Pt1 V3 Zr2 (P6₃/mmc, No. 194) by MACE-MPA-0 (machine-learned potential) -> frequency of the lowest Γ-point optical mode (negative values denote imaginary frequencies) 61.37 cm^-1